Computed values

1. SrAgIn [Imm2], (001) in-plane biaxial strain of -1.5%: DFT-r2SCAN (remark: without LO-TO splitting) highest Γ-point phonon frequency 140 1/cm
2. Na₂SnZrTe₄ [P2/m]: DFT-r2SCAN (remark: without LO-TO splitting) highest Γ-point phonon frequency 188 1/cm
3. MgZnO₂ [R3m]: DFT-PBEsol (remark: without LO-TO splitting) highest Γ-point phonon frequency 542 1/cm
4. K₄IClBr₂ [I4̄], (001) in-plane biaxial strain of +1.5%: DFT-PBEsol (remark: without LO-TO splitting) highest Γ-point phonon frequency 147 1/cm